Compound, Symmetry, Method, Enthalpy of formation [eV atom⁻¹]
LuTaO4, Pnna, r2SCANh, -3.5
Li₂MnOSe, P4/mbm, r²SCAN, -1.6